First-principles data

With r2SCAN meta-GGA, we obtain for trigonal Sr<sub>3</sub>Al<sub>3</sub>Si<sub>2</sub>SbO<sub>14</sub> (No. 150) (biaxial ε<sub>∥</sub> = +1.5%, (0001) plane) a theoretical direct band gap of 4.798 eV.

With SCAN+rVV10, we obtain for K2NiH4 (I4/mmm) (+2.25% shear strain between [001] and [100]) a theoretical direct band gap of 1.668 eV.

With GW (G0W0@r²SCAN), we obtain for CdBr2 (I-42d) a theoretical direct band gap of 4.809 eV. Measurements on CdBr2 (R-3m) find a band gap of 4.5 eV.

Calculations on GaSF (P3m1) (at 2 GPa) with DD-r²SCANH yield a theoretical direct band gap of 5.754 eV.

With SCAN, we obtain for orthorhombic YAlO<sub>3</sub> a theoretical direct band gap of 6.366 eV.

Calculations on rhombohedral GeZrO<sub>3</sub> (No. 160) with GW (G0W0@HSE06) yield a theoretical direct band gap of 5.472 eV.

With HSE06 hybrid DFT, we obtain for RaAg2SiS4 (I222) a theoretical direct band gap of 2.715 eV and a hole effective mass m<sub>h</sub>* harmonically averaged over directions of 0.507 m₀.

Calculations on rhombohedral Mg<sub>3</sub>WO<sub>6</sub> (No. 146) with MS2 yield a theoretical direct band gap of 3.649 eV.